Calculated properties

DFT (r2SCAN) run on La3As2S (No. 164), (11-20) facet, 12.8 Å film finished: average nearest-neighbor distance = 2.958 Å, extent of the slab's atomic coordinates along the surface normal = 10.86 Å, minimum atomic pair distance r_min = 2.867 Å
DFT (r2SCAN) run on MnP-type NiSi, (001) facet, 13.8 Å film finished: average nearest-neighbor distance = 2.261 Å, extent of the slab's atomic coordinates along the surface normal = 12.52 Å, minimum atomic pair distance r_min = 2.232 Å
hybrid DFT (HSE06) run on LaAl3O6 (No. 15), (001) facet, 8.2 Å film finished: average nearest-neighbor distance = 1.771 Å, extent of the slab's atomic coordinates along the surface normal = 7.237 Å, minimum atomic pair distance r_min = 1.669 Å
DFT (r2SCAN) run on L12 TiIr3, (311) facet, 3.5 Å film finished: average nearest-neighbor distance = 2.539 Å, extent of the slab's atomic coordinates along the surface normal = 2.087 Å, minimum atomic pair distance r_min = 2.469 Å
DFT-PBEsol run on La2PtSi2 (No. 12), (010) facet, 8.6 Å film finished: average nearest-neighbor distance = 2.624 Å, extent of the slab's atomic coordinates along the surface normal = 6.679 Å, minimum atomic pair distance r_min = 2.335 Å
DFT (r2SCAN) run on ZrW4Mo5 (No. 123), (110) facet, 4.5 Å film finished: average nearest-neighbor distance = 2.556 Å, extent of the slab's atomic coordinates along the surface normal = 2.388 Å, minimum atomic pair distance r_min = 2.485 Å
DFT-PBEsol run on MnFeAl2 (No. 63), (110) facet, 8.1 Å film finished: average nearest-neighbor distance = 2.469 Å, extent of the slab's atomic coordinates along the surface normal = 6.592 Å, minimum atomic pair distance r_min = 2.400 Å
DFT (r2SCAN) run on Zr4IrPt (P4/mcc), (101) surface, 4.2 Å film finished: average nearest-neighbor distance = 2.608 Å, extent of the slab's atomic coordinates along the surface normal = 2.725 Å, minimum atomic pair distance r_min = 2.509 Å
DFT (r2SCAN) run on TaNiSi (No. 189), (10-10) facet, 15.9 Å film finished: average nearest-neighbor distance = 2.405 Å, extent of the slab's atomic coordinates along the surface normal = 14.74 Å, minimum atomic pair distance r_min = 2.307 Å
DFT (r2SCAN) run on VW2Ge3Si3 (I4mm), (110) surface, 4.6 Å film finished: average nearest-neighbor distance = 2.496 Å, extent of the slab's atomic coordinates along the surface normal = 3.181 Å, minimum atomic pair distance r_min = 2.334 Å
DFT (r2SCAN) run on Co4Zn (No. 87), (101) facet, 8.9 Å film finished: average nearest-neighbor distance = 2.390 Å, extent of the slab's atomic coordinates along the surface normal = 8.028 Å, minimum atomic pair distance r_min = 2.350 Å
DFT (r2SCAN) run on YCu4Al2 (I4/mmm), (101) surface, 7.9 Å film finished: average nearest-neighbor distance = 2.492 Å, extent of the slab's atomic coordinates along the surface normal = 6.190 Å, minimum atomic pair distance r_min = 2.362 Å
DFT (r2SCAN) run on VPd2Ag (No. 123), (110) facet, 9.8 Å film finished: average nearest-neighbor distance = 2.587 Å, extent of the slab's atomic coordinates along the surface normal = 8.194 Å, minimum atomic pair distance r_min = 2.420 Å
DFT (r2SCAN) run on In2AlNP2 (No. 44), (010) facet, 3.9 Å film finished: average nearest-neighbor distance = 2.211 Å, extent of the slab's atomic coordinates along the surface normal = 4.200 Å, minimum atomic pair distance r_min = 1.986 Å
DFT (r2SCAN) run on Ta2C (No. 162), (10-10) facet, 17.1 Å film finished: average nearest-neighbor distance = 2.147 Å, extent of the slab's atomic coordinates along the surface normal = 15.41 Å, minimum atomic pair distance r_min = 2.064 Å
DFT (r2SCAN) run on LaPd4Sn2 (I4/mcm), (101) surface, 5.8 Å film finished: average nearest-neighbor distance = 2.693 Å, extent of the slab's atomic coordinates along the surface normal = 4.974 Å, minimum atomic pair distance r_min = 2.626 Å